Calculated properties

formula & space group & case & experimental value & theory & remark & result \\
\hline
Co$_{3}$Ni$_{3}$Si$_{4}$ & Pmm2, no. 25 & palladium atom occupying a nickel lattice site (Pd$_\text{Ni}$) (next to 2 Co, 3 Ni and 6 Si), 1 in 12 & - & GGA-PBEsol & - & density of states within about 0.4 eV of the Fermi energy 0.764 states/eV per atom; spin polarisation in the vicinity of the Fermi level -11.38 %; total spin moment per cell 2.982 μB; largest local spin magnetic moment μ$_{spin}$ 0.504 μB \\
AgIn$_{5}$S$_{4}$Se$_{4}$ & P-42m, no. 111 & neutral copper interstitial (Cu$_\text{i}$), 28-atom cell, from the pure elements & - & PET-OMat-S (machine-learned potential) & - & E$_{f}$ -0.10 eV \\
ZnS & Cm, no. 8 & carbon atom occupying a sulfur lattice site (C$_\text{S}$) (site 4 of 5), 1 in 20 & undoped ZnS (phase not stated): band gap 3.68 eV (300 K, direct) & GGA-PBEsol & doubtful: the moment doesn't fit the electron count, so bands are partly filled on this k-mesh & calculated largest gap near E$_{F}$ 1.717 eV; calculated highest occupied to lowest unoccupied eigenvalue gap 0.000 eV \\
NiAs-type IrSn & - & calcium atom occupying a tin lattice site (Ca$_\text{Sn}$), 4.17% Ca & - & r²SCAN & - & lattice parameter along the a axis 3.997 Å; unit cell dimension c 5.644 Å; average bond length at the dopant site (6 nearest neighbors) 2.850 Å; change in cell volume per atom 0.605 % \\
Sc$_{2}$Se(10-11) surface & P6$_{3}$/mmc, no. 194 & 8.9 Å film & - & HSE & doubtful: it includes the strain energy of another functional's geometry & surface energy σ 0.90 J m-2 \\
Rh$_{3}$CuGa$_{4}$ & C2/m, no. 12 & manganese atom occupying a rhodium lattice site (Mn$_\text{Rh}$) (12-fold site), 1 in 12 & - & r2SCAN+rVV10 & doubtful: it includes the strain energy of another functional's geometry & substitution energy 0.96 eV \\
BiSb$_{3}$Se$_{4}$Te$_{2}$ & Cm, no. 8 & 2D form, 3 layers & - & r2SCAN+rVV10 & - & calculated bandgap 0.76 eV \\
AuInBi(11-20) surface & P6$_{3}$mc, no. 186 & 9.0 Å film & - & r²SCAN & - & average nearest-neighbour interatomic distance 2.808 Å; slab thickness d between the centres of the outermost atoms 5.832 Å; separation of the closest pair of atoms 2.781 Å \\
BaGaAl & P-6m2, no. 187 & - & - & SCAN+rVV10 & - & calculated bandgap 0.00 eV \\
MgPd$_{5}$AlGa & Fmm2, no. 42 & - & - & SG4 & - & V/N 14.5 A^3/atom \\
SrAl$_{2}$Ge$_{2}$O$_{8}$ & P-3, no. 147 & - & - & MACE-MPA-0 (machine-learned potential) & - & bulk modulus 80 GPa \\
TiAu8 & I4/mmm & - & - & HSE & - & V/N 17.4 A^3/atom \\
HgZn2Te3 & I-4m2 & (100) surface, 6.6 Å film & - & GGA-PBEsol & - & E$_{vac}$ − E$_{VBM}$ 5.02 eV \\
Ti2Fe3Pt4 & C2/m & (001) surface, 23.0 Å film & - & r²SCAN & doubtful & surface energy σ 2.27 J m-2 \\
Fe$_{5}$Ge$_{3}$ & Im-3m, no. 229 & - & - & MACE-MPA-0 (machine-learned potential) & - & modulus of rigidity (Hill average) 65.03 GPa; Young's modulus (Voigt–Reuss–Hill average) 170.1 GPa; second-order elastic constant C$_{11}$ 196.4 GPa; second-order elastic constant C$_{12}$ 123.3 GPa; second-order elastic constant C$_{44}$ 95.64 GPa; maximum phonon frequency at Γ (simulation cell) 262.4 cm-1 \\
Sc$_{13}$Cu$_{11}$B$_{2}$O$_{26}$ & P1, no. 1 & far pair & - & TM & - & calculated largest gap near E$_{F}$ 0.969 eV; calculated highest occupied to lowest unoccupied eigenvalue gap 0.593 eV \\
PtNi$_{6}$ & R-3m, no. 166 & - & - & r²SCAN & - & density of states within about 0.2 eV of the Fermi energy 1.096 states/eV per atom; spin polarisation in the vicinity of the Fermi level -73.88 %; largest local spin magnetic moment μ$_{spin}$ 0.869 μB \\
Sc2InN3 & P4/nmm & (100) surface, 6.4 Å film & - & r²SCAN & - & average nearest-neighbour interatomic distance 2.129 Å; slab thickness d between the centres of the outermost atoms 4.864 Å; separation of the closest pair of atoms 2.083 Å \\
Nb$_{3}$In(110) surface & P4/mmm, no. 123 & 9.6 Å film & - & HSE & doubtful & density of states within about 0.2 eV of the Fermi energy 0.730 states/eV per atom \\
SrIr$_{2}$P$_{2}$ & P3$_{2}$, no. 145 & - & - & BEEF-vdW & - & calculated largest gap near E$_{F}$ 0.326 eV; calculated highest occupied to lowest unoccupied eigenvalue gap 0.326 eV \\
InAlS$_{3}$ & - & phosphorus atom occupying a sulfur lattice site (P$_\text{S}$) (site 1 of 3) in a sheet, 1 in 24 & - & HISS & doubtful & electron affinity 5.06 eV \\
Ta$_{2}$W$_{3}$MoN$_{6}$ & P3m1, no. 156 & neutral tantalum-on-molybdenum antisite (Ta$_\text{Mo}$), 48-atom cell, from the pure elements & - & r2SCAN+SOC & doubtful: it includes the strain energy of another functional's geometry & E$_{f}$ -1.35 eV \\
Zr6RhAl2 & P-62m & - & - & r²SCAN & - & lattice parameter along the a axis 8.011 Å; unit cell dimension c 3.351 Å \\
Ga3Al3N5Sb & P3m1 & - & - & rev-vdW-DF2 & - & formation energy -0.92 eV/atom \\
CrAsSe & P2$_{1}$3, no. 198 & neutral chromium monovacancy (V$_\text{Cr}$), 24-atom cell & - & TASK & - & total spin moment per cell 17.99 μB; largest local spin magnetic moment μ$_{spin}$ 3.440 μB \\
Lu$_{2}$Si$_{2}$O$_{7}$ & C2/m, no. 12 & selenium atom occupying a silicon lattice site (Se$_\text{Si}$), 1 in 6 & - & HSE & - & substitution energy 8.13 eV \\
CuAl2-type Cr$_{2}$B & - & chlorine atom occupying a boron lattice site (Cl$_\text{B}$), 1 in 8 & - & GGA-PBEsol & - & substitution energy 3.87 eV \\
HfZr$_{2}$TiO$_{8}$ & C2/m, no. 12 & neutral hafnium-on-zirconium antisite (Hf$_\text{Zr}$), 36-atom cell & - & HSE & - & mean outward NN displacement Δr around the defect -0.007 Å; greatest distance moved by any host atom 0.011 Å \\
Ge$_{2}$SeTe(010) surface & Cm, no. 8 & 8.1 Å film & - & vdW-DF3-opt2 & - & electron affinity 4.34 eV \\
InGa3Al2As6 & P1 & neutral As vacancy (site 3 of 6), 24-atom cell, from the pure elements & - & vdW-DF2 & doubtful: it includes the strain energy of another functional's geometry & E$_{f}$ 2.17 eV \\
FeCo$_{7}$ & Fm-3m, no. 225 & - & - & r²SCAN & - & density of states within about 0.4 eV of the Fermi energy 0.656 states/eV per atom; spin polarisation in the vicinity of the Fermi level -62.98 %; largest local spin magnetic moment μ$_{spin}$ 2.920 μB \\
FePd$_{3}$Cu & Cmcm, no. 63 & - & - & r2SCAN+rVV10 & - & density of states within about 0.2 eV of the Fermi energy 0.454 states/eV per atom; spin polarisation in the vicinity of the Fermi level -41.10 %; largest local spin magnetic moment μ$_{spin}$ 3.520 μB \\